Calculated properties

compound, system, functional, ⁶⁹Ga quadrupole coupling constant [MHz], site spin magnetisation (Voronoi-cell integration) [electrons]
hexagonal GaN, "Fe-vacancy pair (FeGa–VGa), charge -3, spin 5/2, about C1 symmetry, nucleus: Ga with 4 N at 1.92 to 1.96 Å, 3.2 Å from the atom with the most spin, the lower in isotropic coupling's size of 2 such", PBEsol on HSE06 geometries, -7.55, 0.013